When a 2D slab of SnVSe₄ (uniaxial strain of +1% in the sheet plane, transverse to the shortest primitive vector) is calculated with HSE06, the calculated Eg is 0.0 eV.

When Cd2Re2O7 (Fd-3m) is calculated with revPBE, the calculated Eg is 0.0 eV. As measured, it has a band gap of 0 eV (pyrochlore, a metal, no gap).

We ran r2SCAN0 on MgCaNH (I4₁md) (+0.75% (100) biaxial strain) and found that its calculated Eg is 3.7 eV.

We ran HSE06@PBE on ordered Ga₀.₅Al₀.₅N (P3m1) and found that its calculated Eg is 4.3 eV.